DFT results

r2SCAN meta-GGA gives Ca2Zn6Si3 (space group P-62m) (remark: metallic, and in good metals electrons carry most of the heat) a ratio of bulk to shear moduli (K/G) of 1.49, a longitudinal wave speed cL of 5.44 km/s, a transverse elastic wave velocity vt of 3.24 km/s, an average sound velocity of 3.58 km/s, a T_Debye of 407 K and an amorphous limit of the lattice thermal conductivity of 0.97 W/mK.
r2SCAN meta-GGA gives Rh2InGa (space group P4/mmm) a volume per atom of 15.1 A^3/atom.
r2SCAN shifted to the HSE06 gap gives Na2BeGeO4 (space group P2_1/c) a direct absorption edge (α = 1 μm⁻¹) of 5.79 eV, a calculated absorption onset energy minus bandgap of 0.05 eV, a direct absorption edge (α = 10 μm⁻¹) of 6.54 eV, a 589 nm absorption coefficient due to k-conserving transitions of 0.00 per μm and a theoretical maximum power conversion efficiency of a 0.5 μm thick solar cell from direct absorption of 0.0 %.
r2SCAN meta-GGA gives NbMoCr4 (space group F-43m) a mean Nb Bader volume of 14.2 Å^3, a mean Mo Bader volume of 16.7 Å^3 and a mean Cr Bader volume of 12.3 Å^3.